the (110) ordered Ba0.5Sr0.5O surface in P4/mmm, no. 123 (5.4 Å thick layer) was studied in PBE (remark: doubtful: it includes the strain energy of another functional's geometry), where its surface energy per unit area equals 0.3 J/m^2.

the (001) ordered Hf0.5Ti0.5O2 surface in P2/c, no. 13 (5.0 Å thick layer) was studied in PBEsol, where its surface energy per unit area equals 1.2 J/m^2.

Within SCAN, the (100) ordered Ga0.6Al0.4As surface in Imm2, no. 44 (6.1 Å thick layer) (remark: doubtful: it includes the strain energy of another functional's geometry) is found to have a surface energy per unit area of 0.8 J/m^2.

Within MS2, the (11-20) Si2CGe surface in P3m1, no. 156 (6.8 Å thick layer) (remark: doubtful: it includes the strain energy of another functional's geometry) is found to have a surface energy per unit area of 0.4 J/m^2.

Within PBEsol, the (010) Ga3AlP2As2 surface in Cm, no. 8 (9.8 Å thick layer) is found to have a surface energy per unit area of 0.8 J/m^2.

Within PET-OMAD-S+D3(BJ) (machine-learned potential), the (11-20) ZnSiN2 surface in R3m, no. 160 (4.6 Å thick layer) is found to have a surface energy per unit area of 1.9 J/m^2.

Within r2SCAN, the (001) surface of PtSn4 in Ccce (9.6 Å film) is found to have a surface energy per unit area of 0.7 J/m^2.

the (100) HfNi2Si2 surface in I4/mmm, no. 139 (3.8 Å thick layer) was studied in PBEsol (remark: doubtful: it includes the strain energy of another functional's geometry), where its surface energy per unit area equals 2.4 J/m^2.

Within PBEsol, the (110) surface of Fe3NiB2 in Fmm2 (7.2 Å film) is found to have a surface energy per unit area of 2.9 J/m^2.

The (001) surface of AuSb2 in Pa-3 (13.3 Å film) was studied in PBE (remark: doubtful: it includes the strain energy of another functional's geometry), where its surface energy per unit area equals 0.3 J/m^2.

Within PET-OMat-S (machine-learned potential), the (110) surface of W5Mo2 in C2/m (8.6 Å film) is found to have a surface energy per unit area of 3.3 J/m^2.

the (100) Y2Sc2InN5 surface in C2/m, no. 12 (4.8 Å thick layer) was studied in PBE, where its surface energy per unit area equals 2.6 J/m^2.

Within revPBE, the (100) ordered PbSe0.6Te0.4 surface in C2/m, no. 12 (6.5 Å thick layer) (remark: doubtful: it includes the strain energy of another functional's geometry) is found to have a surface energy per unit area of 0.4 J/m^2.

Within PBE, the (11-20) ZnHfO3 surface in R3c, no. 161 (10.6 Å thick layer) (remark: doubtful: it includes the strain energy of another functional's geometry) is found to have a surface energy per unit area of 1.4 J/m^2.

Within MACE-MPA-0 (machine-learned potential), the (11-20) surface of WC-type NbN in P-6m2 (5.8 Å film) is found to have a surface energy per unit area of 2.4 J/m^2.

the (11-20) ZrNbC2 surface in R-3m, no. 166 (6.4 Å thick layer) was studied in PBE (remark: doubtful: it includes the strain energy of another functional's geometry), where its surface energy per unit area equals 3.1 J/m^2.

the (110) NiZnSb surface in F-43m, no. 216 (10.3 Å thick layer) was studied in MACE-MPA-0 (machine-learned potential), where its surface energy per unit area equals 0.8 J/m^2.

Within PBE+D3(BJ), the (100) surface of Zn3O2S in Imm2 (3.5 Å film) is found to have a surface energy per unit area of 0.7 J/m^2.

Within PBE, the (111) L12 La3In surface in Pm-3m, no. 221 (8.8 Å thick layer) is found to have a surface energy per unit area of 0.7 J/m^2.

the (001) TiSiGe surface in P2/c, no. 13 (12.0 Å thick layer) was studied in PBEsol, where its surface energy per unit area equals 1.9 J/m^2.

the (11-20) ordered ZnSe0.2Te0.8 surface in R3m, no. 160 (8.5 Å thick layer) was studied in PET-MAD-S 1.6 (machine-learned potential), where its surface energy per unit area equals 0.3 J/m^2.

the (100) Ag3Sb surface in Pmmn, no. 59 (4.9 Å thick layer) was studied in PET-OMat-S (machine-learned potential), where its surface energy per unit area equals 0.4 J/m^2.

the (001) WTiO4 surface in P2_1/c, no. 14 (5.0 Å thick layer) was studied in optB88-vdW (remark: doubtful: it includes the strain energy of another functional's geometry), where its surface energy per unit area equals 1.3 J/m^2.

Within SevenNet-l3i5 (machine-learned potential), the (110) ordered Sc0.6In0.4N surface in I4/mmm, no. 139 (4.5 Å thick layer) is found to have a surface energy per unit area of 0.8 J/m^2.